Task: estimate the SCAN result for LaTeCl [P4/nmm] (uniaxially strained by -3.6% along [110]).
Answer: me* 0.42 m_e

Task: estimate the GFN1-xTB (tight binding) result for a 2D form of ordered W₀.₅Mo₀.₅Se₂ (biaxial in-plane strain ε = +1%).
Answer: me* 0.54 m_e

Q: What does DFT (r2SCAN) give for Al₂Ga₄P₅As [Cm] ((001) plane strained biaxially by +1%)?
A: The me* is 0.29 m_e.

Q: What does DFT-PBEsol give for YNaCs₂Cl₆ [Fm-3m] (same cell size and shape as Cs₂NaLaCl₆)?
A: The me* is 1.60 m_e.

Q: What does revTPSS give for Lu₂YLaO₆ [Pm] (uniaxially strained by +2% along [100])?
A: The me* is 0.52 m_e.

Task: estimate the vdW-DF result for ZnSn5O6 [Cm].
Answer: me* 0.33 m_e

Task: estimate the DFT-PBEsol result for AlLa₃O₆ [R32].
Answer: me* 0.56 m_e

Task: estimate the PBE+D3(BJ) result for CdZnAl4O8 [F-43m].
Answer: me* 0.32 m_e

Task: estimate the DFT-PBE result for HfSiC₂ [P6₃mc] ((0001) plane strained biaxially by +0.8%).
Answer: me* 0.32 m_e

Q: What does DFT (LDA) give for ordered In₀.₂₅Ga₀.₇₅P [Cm]?
A: The me* is 0.10 m_e.

Q: What does DFT (LDA) give for a 2D form of ordered Hf₀.₅Zr₀.₅NBr (uniaxially strained in-plane by +1.5%, normal to a shortest lattice vector)?
A: The me* is 0.62 m_e.

Task: estimate the DFT-PBE result for CaBaOSe [P4/mmm].
Answer: me* 0.40 m_e

Q: What does BLYP give for ordered Ba₀.₅Sr₀.₅TiO₃ [Fm-3m] (uniaxially strained by -4.5% along [111])?
A: The me* is 0.55 m_e.

Task: estimate the DFT-PBEsol result for Al₂Ga₂SiO₈ [Cm] ((001) plane strained biaxially by +1.5%).
Answer: me* 0.35 m_e

Task: estimate the DFT (r2SCAN) result for BiBaLiTeO₆ [F-43m].
Answer: me* 0.32 m_e

Task: estimate the PBE+D3(BJ) result for LiAuI4 [P21/c].
Answer: me* 0.61 m_e

Task: estimate the DFT-PBE result for Ti₃SrBa₂O₉ [P4mm].
Answer: me* 0.63 m_e

Task: estimate the TASK result for vacancy-ordered double perovskite PtK₂Br₆ (sheared by +1.2% between the [110] and [001] axes).
Answer: me* 0.61 m_e

Task: estimate the WC result for MgCdZnTe3 [P3m1].
Answer: me* 0.09 m_e

Q: What does DFT-PBEsol give for LiPF₆ [R-3] ((0001) plane strained biaxially by +2%)?
A: The me* is 0.82 m_e.

Task: estimate the DFT-PBEsol result for Ga₂BN₃ [R3].
Answer: me* 0.33 m_e

Q: What does DFT-PBE give for ordered Cd₀.₂Zn₀.₈S [R3m] ((10-10) plane strained biaxially by -1.2%)?
A: The me* is 0.17 m_e.

Task: estimate the DFT-PBE result for ordered WSe₁.₅Te₀.₅ [Imm2] (remark: doubtful).
Answer: me* 0.47 m_e

Q: What does DFT-PBEsol give for ordered ZnSn₀.₅Ge₀.₅O₃ [R3]?
A: The me* is 0.18 m_e.